Simulation summary

crystal & symmetry & functional & result & expt. \\
\hline
GaSn4 & C2/m & r2SCAN & average Bader volume of Ga 20.6 Å3; average Bader volume of Sn 27.3 Å3 & - \\
Cd(NH3)2Cl2 & C2/m & r2SCAN+rVV10 & E_f -0.74 eV/atom & Cd(NH3)2Cl2 (Cmmm): formation enthalpy = -152 kcal/mol (298 K) \\
PdInSn & F-43m & r2SCAN & shear modulus 29.6 GPa; modulus of elasticity 79.8 GPa; ν 0.35; calculated density 8.52 g/cc; bulk modulus (K) 88.8 GPa; Ranganathan–Ostoja-Starzewski anisotropy index 0.03 & - \\
K3Mn2Br3Cl4 & Immm & r2SCAN+U+rVV10 shifted to the HSE06 gap & refractive index at 589 nm for light polarized along a 1.75; index of refraction for b-polarized light (589 nm) 1.79; c-axis refractive index at 589 nm 1.77 & - \\
Y4Pd2InGe4 & C2/m & r2SCAN & volume-specific absorption cross-section σ_abs/V of a small sphere in H₂O (400–700 nm) 13 μm²/μm³; volume-specific absorption cross-section σ_abs/V of a small sphere in H₂O (700–1350 nm) 4.4 μm²/μm³ & - \\
Ba3Ag2 & I4/mmm & r2SCAN+rVV10 & wavelength of the reflectance dip 530 nm; reflectivity at the dip wavelength 30 % & - \\
La2PdZn & P21/m & r2SCAN & imaginary part of the interband dielectric function at 0.5 eV 79; imaginary part of the interband dielectric function at 0.75 eV 56; imaginary part of the interband dielectric function at 1 eV 43; imaginary part of the interband dielectric function at 1.25 eV 32; imaginary part of the interband dielectric function at 1.5 eV 23; imaginary part of the interband dielectric function at 2 eV 12 & - \\
Rh4In3Sn & I4/mmm & r2SCAN & V_zz(Rh) 1.71 ×10²¹ V/m²; Rh-site field-gradient asymmetry parameter 0.89; V_zz(Sn) -3.59 ×10²¹ V/m²; Sn-site field-gradient asymmetry parameter 0.00 & - \\